DFT results

| formula | symmetry | case | method | remark | result |
|---|---|---|---|---|---|
| Ni2AuAg3Pd6In3 | Cm | - | r²SCAN | doubtful | DOS within ~0.4 eV of EF 0.528 states/eV per atom; spin polarization around the Fermi energy -33.42 %; largest on-site spin moment 1.126 Bohr magnetons; mixing enthalpy with respect to R3m AuAgPd2In and R3m NiAgPd2In 7.862 meV per atom |
| LiTi3Co8Si4 | No. 221 | - | r²SCAN | doubtful | DOS within ~0.4 eV of EF 0.313 states/eV per atom |
| La5Pd5Zn2 | No. 12 | neutral vacant La site (10-fold site), 36-atom cell | r²SCAN | - | DOS within ~0.4 eV of EF 0.666 states/eV per atom |
| Zr6RuBi2 | No. 157 | neutral Zr-on-Bi antisite defect, 27-atom cell | HSE06 | - | DOS within ~0.4 eV of EF 0.727 states/eV per atom |
| Hf2Ge | No. 140 | Ni substituting for Ge, 1 in 8 | r²SCAN | - | DOS within ~0.4 eV of EF 0.620 states/eV per atom |
| TiNbAl2 | No. 119 | - | WC | - | DOS within ~0.4 eV of EF 0.664 states/eV per atom |
| Mg2Al3B10 | No. 191 | P substituting for B (site 2 of 3), 10% P | vdW-DF | - | DOS within ~0.4 eV of EF 0.130 states/eV per atom |
| Ca2PtAl3 | No. 166 | - | optB86b-vdW | - | DOS within ~0.4 eV of EF 0.466 states/eV per atom |
| V2GaC | No. 194 | Mn substituting for vanadium, 1 in 16 | r2SCAN+rVV10 | - | DOS within ~0.4 eV of EF 0.536 states/eV per atom; spin polarization around the Fermi energy -2.40 %; total magnetic moment per cell 2.135 Bohr magnetons; largest on-site spin moment 2.745 Bohr magnetons |
| VNi | No. 129 | Au substituting for Ni, 1 in 16 | AM05 | - | DOS within ~0.4 eV of EF 0.992 states/eV per atom |
| Ti4Ru5Si | P4/mmm | - | rVV10 | - | DOS within ~0.4 eV of EF 0.271 states/eV per atom |
| hexagonal close-packed Al | - | - | LDA | - | DOS within ~0.4 eV of EF 0.440 states/eV per atom |